Computed values

Within hybrid DFT (HSE06), a tungsten–oxygen defect pair (W_Hf–O_i) in m-HfO2 (-1 charge state, S = 1/2, symmetry close to C1) is found to have a total net spin on hafnium atoms of 0.02 electrons, a total net spin on oxygen atoms of 0.20 electrons and a total net spin on tungsten atoms of 0.77 electrons.